{"compound": "tetragonal Al4CoIr5(110) surface", "space_group": "P4/mmm", "system": "4.2 Å thick film", "method": "HISS", "calculated E_gap [eV]": 0.00}
{"compound": "tetragonal BaCoFeP2", "space_group": "I-4m2", "system": "neutral Co(Fe) center, 25-atom simulation cell, with respect to the elemental phases", "method": "HSE06", "remark": "doubtful: it includes the strain energy of another functional's geometry", "formation enthalpy [eV]": -0.60}
{"compound": "GaIn2Se2Te", "system": "neutral V(In) center (site 1 of 4) in a sheet, 36-atom simulation cell, with respect to the elemental phases", "method": "MACE-MPA-0 (machine-learned potential)", "formation enthalpy [eV]": 2.44}
{"compound": "cubic AlCo2Mn", "space_group": "Fm-3m", "system": "Ni(Mn) center, sublattice concentration 1/8", "method": "r²SCAN", "cell parameter a [angstrom]": 5.656, "⟨d⟩ from the doped site to its 8 NNs [angstrom]": 2.429, "volume change per atom [%]": -0.251}
{"compound": "monoclinic As5Ga4In2Sb", "space_group": "C2", "system": "neutral V(As) center (site 2 of 3), 24-atom simulation cell, with respect to the elemental phases", "method": "SOGGA", "remark": "doubtful: it includes the strain energy of another functional's geometry", "formation enthalpy [eV]": 2.52}
{"compound": "tetragonal Cr4Mo3(110) surface", "space_group": "I4/mmm", "system": "4.2 Å thick film", "method": "r²SCAN", "work function [eV]": 4.58}
{"compound": "monoclinic Ag2Si4Y3(010) surface", "space_group": "C2/m", "system": "8.4 Å thick film", "method": "LDA", "work function [eV]": 3.99}
{"compound": "tetragonal CoMoNi2(100) surface", "space_group": "I4/mmm", "system": "3.5 Å thick film", "method": "EAM (force field)", "surface energy per unit area [J/m²]": 1.94}